DFT-PBEsol run on ordered CdS0.5Se0.5 (No. 122), (110) slab, film thickness 6.3 Å finished: surface energy γ = 0.41 J m⁻²
GAM run on Ti5WRu6 (No. 71), (001) slab, film thickness 6.5 Å (remark: doubtful: it includes the strain energy of another functional's geometry) finished: surface energy γ = 2.79 J m⁻²
DFT-r2SCAN run on LaSbP2 (No. 8), (010) slab, film thickness 11.9 Å (remark: doubtful: the cells may differ in a second way, such as a distortion that only some of them made, so their differences needn't come from the stated change) finished: surface energy γ = 0.83 J m⁻²
SevenNet-l3i5 (machine-learned potential) run on TiV4Pt5 (No. 123), (110) slab, film thickness 3.8 Å finished: surface energy γ = 1.89 J m⁻²
HISS run on GaAl2As3 (No. 31), (100) slab, film thickness 6.0 Å (remark: doubtful: it includes the strain energy of another functional's geometry) finished: surface energy γ = 0.91 J m⁻²
DFT-r2SCAN run on GeSiN2O (No. 9), (010) slab, film thickness 8.5 Å finished: surface energy γ = 2.01 J m⁻²
HISS run on Y2RhAl4Ge2 (No. 139), (100) slab, film thickness 4.2 Å (remark: doubtful: it includes the strain energy of another functional's geometry) finished: surface energy γ = 1.48 J m⁻²
DFT-HSE06 run on RuCoNi (No. 12), (100) slab, film thickness 20.9 Å (remark: doubtful: it includes the strain energy of another functional's geometry) finished: surface energy γ = 1.83 J m⁻²
DFT-HSE06 run on TiBi4 (No. 124), (100) slab, film thickness 13.9 Å (remark: doubtful: it includes the strain energy of another functional's geometry) finished: surface energy γ = 0.23 J m⁻²
DFT-PBEsol run on LiUN2 (No. 141), (001) slab, film thickness 11.0 Å finished: surface energy γ = 0.91 J m⁻²
PET-OMAD-S (machine-learned potential) run on Sr2Ag (No. 12), (001) slab, film thickness 15.0 Å finished: surface energy γ = 0.33 J m⁻²
PBEsol+D3(BJ) run on Be3ZnCd2Se3Te3 (No. 157), (10-10) slab, film thickness 18.3 Å (remark: doubtful: it includes the strain energy of another functional's geometry) finished: surface energy γ = 0.70 J m⁻²
DFT-PBEsol run on Sn3As2S6 (No. 147), (10-11) slab, film thickness 8.8 Å finished: surface energy γ = 0.10 J m⁻²
optPBE-vdW run on Cs2GeF2Cl4 (No. 139), (100) slab, film thickness 14.0 Å (remark: doubtful: it includes the strain energy of another functional's geometry) finished: surface energy γ = 0.21 J m⁻²
MS-B86bl run on InGa2N2As (Imm2), (100) surface, 6.9 Å film (remark: doubtful: it includes the strain energy of another functional's geometry) finished: surface energy γ = 0.48 J m⁻²
DFT (LDA) run on TiVAl2 (No. 139), (100) slab, film thickness 11.6 Å (remark: doubtful: it includes the strain energy of another functional's geometry) finished: surface energy γ = 2.02 J m⁻²
TM run on ordered W0.5Mo0.5 (No. 227), (111) slab, film thickness 7.3 Å (remark: doubtful: it includes the strain energy of another functional's geometry) finished: surface energy γ = 4.17 J m⁻²
DFT-PBEsol run on Zr4CoAg (No. 123), (110) slab, film thickness 4.5 Å finished: surface energy γ = 1.71 J m⁻²
DFT (LDA) run on Hf2ZrTiN2 (No. 38), (010) slab, film thickness 7.5 Å (remark: doubtful: it includes the strain energy of another functional's geometry) finished: surface energy γ = 2.72 J m⁻²
DFT (LDA) run on SiO2 (R32), (10-10) surface, 4.6 Å film finished: surface energy γ = 1.21 J m⁻²; vs lab value: SiO2 (quartz, P3121): surface energy = 1.03 J/m² ((10-10) face)
SevenNet-0 (machine-learned potential) run on In2BPAs2 (No. 44), (100) slab, film thickness 7.6 Å finished: surface energy γ = 0.24 J m⁻²
HISS run on Nb4V2Mo3 (No. 164), (10-10) slab, film thickness 3.9 Å (remark: doubtful: it includes the strain energy of another functional's geometry) finished: surface energy γ = 2.93 J m⁻²
DFT-HSE06 run on Ca4Ir (No. 141), (001) slab, film thickness 4.0 Å (remark: doubtful: it includes the strain energy of another functional's geometry) finished: surface energy γ = 0.44 J m⁻²
DFT-PBEsol run on In3Te2 (No. 166), (11-20) slab, film thickness 4.3 Å finished: surface energy γ = 0.33 J m⁻²